Computed values

hybrid DFT (HSE06) gives C14H15BrClN3O3 [P-1] a calculated band-gap energy of 1.80 eV.